compound; space group; method; enthalpy of mixing ΔH_mix from the I41/amd end members TiO2 and SiO2 [meV per atom]
TiSiO4; I-4m2; rigid-ion Morse (force field); 53.87